Crystal  Space group  Case  Method  Remark  Result  expt.
CdS2  Pnnm  -  r2SCAN+rVV10  -  shear modulus 22 GPa; Young's modulus 60 GPa  -
NbMoNi6  P-6m2  -  r²SCAN  -  bulk modulus 242 GPa  -
BeZr2SiTe2  P-4m2  -  r²SCAN  -  energy of formation -0.6 eV/atom  -
Cu2HgSnTe4  Cmcm  -  r2SCAN+rVV10  -  volume 31 Å³/atom  -
NaIr5Zn2Al2As  P4/nmm  -  r²SCAN  -  energy of formation -0.6 eV/atom  -
P-phase NaNbO3  -  -  HSE06+D3  -  energy of formation -2.6 eV/atom  formation enthalpy = -1287 kJ/mol (orthorhombic, 298 K)
CsBiTe2  P63/mmc  -  r2SCAN+rVV10  -  density 6.15 g/cm³; energy above competing phases -26 meV/atom; cohesive energy 2.83 eV/atom  -
TmLu3Al8  R3m  -  GGA-PBEsol  -  bulk modulus 89 GPa  -
Mg5VO6  C2/m  -  r2SCAN+U  -  density 3.93 g/cm³; energy above competing phases 10 meV/atom  -
SrBeS2  I-42d  -  r²SCAN  -  energy of formation -1.7 eV/atom  -
MgIn4ON4  Pmc21  -  HSE06  -  calculated least direct gap 0.92 eV; calculated band gap with spin-orbit coupling 0.92 eV  -
MgSi16O32  P2/m  -  r²SCAN  -  density 1.98 g/cm³; energy above competing phases 87 meV/atom; cohesive energy 6.32 eV/atom  -
TlLuO2  R-3m  -  r2SCAN+rVV10  -  net moment 0.0 μB/atom  -
ScCo2Sb  Fm-3m  (221)-oriented surface  r²SCAN  -  work function 3.4 eV  -
Ta3S4  P63/m  -  r²SCAN  -  volume 19 Å³/atom  -
Hg3Si4O8  R-3m  H in an interstitial position (H_i)  a hydrogen-like model (on r2SCAN+rVV10's band mass)  a hydrogen-like estimate  defect's acceptor level, above the valence-band top 0.09 eV; defect's deepest level, from the nearer band edge 0.09 eV  -
Nd2GaAlO6  P21/c  -  HSE06  -  electronic permittivity 4.10; lowest optical vibration at Γ 90 cm⁻¹; highest vibration at Γ, with the longitudinal shift 734 cm⁻¹  -
Fe14GaSi  P4/mmm  -  r²SCAN  -  net moment 2.3 μB/atom  -
SrPdF4  I4/mcm  -  HSE06  -  calculated least direct gap 3.61 eV  -
Zr5Cd2PbB8  P3m1  -  r²SCAN  -  density 7.47 g/cm³; energy above competing phases 40 meV/atom; cohesive energy 5.99 eV/atom; states at Fermi level 0.17 per eV per atom  -
Li2B3C3  P63/mcm  -  GGA-PBEsol  -  volume 8 Å³/atom  -
Hf4SbN4Te  P2/m  -  r²SCAN  -  shear modulus 75 GPa; Young's modulus 192 GPa  -
BaCu9Al4  R-3m  -  r²SCAN  -  shear modulus 30 GPa; Young's modulus 80 GPa  -
ScNi  Cmcm  -  r²SCAN  -  mean surface energy of the equilibrium shape 1.45 J/m²; share of the equilibrium shape on its main form of face 37 %; flatness of the equilibrium shape 1.08; elongation of the equilibrium shape 1.11; sphericity of the equilibrium shape 0.92; formation energy of a 5 nm particle -0.246 eV per atom  -